The point defect V_Co^{×} in Co2ZrSi2 (Fmmm) (biaxially strained by -1% in the (110) plane (ordered-cell indices), supercell of 25 atoms) was studied in DFT (PBE), where its avg. 1NN radial relaxation around the defect (+ outward, − inward) equals -0.250 Å and its max. displacement of host atoms equals 0.252 Å.